Calculated properties

| Formula | Space group | System | Theory | Result |
|---|---|---|---|---|
| Pa2Co6B | Fm-3m, no. 225 | (110) surface | r2SCAN meta-GGA | electron work function 4.02 eV |
| Mg3Rh4Sb | R-3m, no. 166 | (01-15) surface | r2SCAN meta-GGA | surface energy γ 1.83 J/m^2 |
| Hf5TaC6 | C2/m, no. 12 | - | r2SCAN meta-GGA | atomic volume 12.2 Å3/atom |
| CuTa2Te4 | Pm | - | vdW-DF3-opt2 | magnetization M 0.00 μ_B/atom |
| Ra2Mg(BO3)2 | R-3m, no. 166 | - | r2SCAN meta-GGA | magnetization M 0.00 μ_B/atom |
| Ba3Se2S | P-3m1 | - | G0W0 from r2SCAN | G0W0 onset of fast impact ionisation for electrons 8.56 eV; theoretical G0W0 band gap used for the impact ionization rates 3.64 eV; G0W0 onset energy for rapid impact ionization by hot holes 10.0 eV; G_0W_0 lifetime τe at E − E_CBM = 15 eV 0.65 fs |
| ZrSi2O6 | C2/c, no. 15 | - | r2SCAN meta-GGA | K0 100 GPa |
| Ta5Ge3 | I4/mcm, no. 140 | - | r2SCAN meta-GGA | hyperbolic window width ΔE 0.00 eV; chroma √(a*² + b*²) 4; lightness L* 76; red–green coordinate a* -1; b* value 4; lowest principal plasma energy 3.89 eV |
| Li2MgGeTe4 | I-4 | - | HSEsol | formation energy -0.70 eV per atom |
| NdRe2Ge2 | C2/m | - | GGA-PBEsol | electron-phonon resistivity at 300 K along the direction of highest conductivity 52.86 μΩ·cm; resistivity anisotropy ρ_max/ρ_min 5.85; electron-phonon resistivity at 77 K in the Ziman approximation 13.00 μΩ·cm; temperature coefficient of the phonon-limited resistivity at 300 K 0.358 % per K; electron momentum relaxation time at 300 K (Drude model) 11.8 fs; unscreened plasma energy ħω_p calculated with the PBEsol functional 2.33 eV |
| Ba3Nb2O8 | R-3, no. 148 | - | r2SCAN meta-GGA | crystallographic density Dx 5.31 g/cc; E_hull (compound itself excluded from the hull) 24 meV/atom; cohesive energy per atom 6.37 eV per atom |
| Mg3Pd | P63/mmc, no. 194 | (10-10) surface | r2SCAN meta-GGA | electron work function 3.34 eV |